Calculated properties

DFT (LDA) gives wurtzite Ga0.75Sc0.25N containing 4.17 at.% gadolinium relative to total cations (fully relaxed, one Ga34Sc12Gd2N48 SQS, uniform switching through the layered hexagonal (P6_3/mmc) structure) a Ps = ΔP/2 along the c axis of 119.6 μC/cm2.
scalar-relativistic PBE0 predicts that an isolated pair of neutral P and V atoms (lowest electronic state found, head-on collision, by centre-of-mass energy) (remark: not checked against measurements) has a distance of closest approach at 1 eV of 1.631 Å, a distance of closest approach at 3 eV of 1.553 Å, a distance of closest approach at 10 eV of 1.391 Å, a distance of closest approach at 30 eV of 1.165 Å, a distance of closest approach at 100 eV of 0.915 Å and a distance of closest approach at 300 eV of 0.687 Å.
LAK on r2SCAN+rVV10 geometries predicts that WS2 (2H polytype, P63/mmc) containing 7.7×10²⁰ Nb atoms per cm³ on 4.17% of its W lattice sites (layered crystal in bulk form, neutral dopant superlattice, r2SCAN+rVV10 cell parameters of the undoped host, SOC excluded) (remark: not checked against measurements) has a cell volume times rms matrix element of the dopant potential between valence states separated by 0.66 Å⁻¹ and lying 0.67 eV from the band edge of 82 eV Å³.
ωB97M-V//ωB97X-D3(BJ) gives gaseous CH3CFCH3 (remark: not checked against measurements) an electron affinity (adiabatic) of 0.16 eV.